crystal	symmetry	theory	result
(110)-oriented AgCu7 surface	Pmmm, #47	r²SCAN	work function φ 4.73 eV
Hg2NiO6Te	R-3, #148	HSE06	calculated min. direct gap 1.92 eV; crystal density 9.58 g cm⁻³; energy relative to competing phases 70 meV atom⁻¹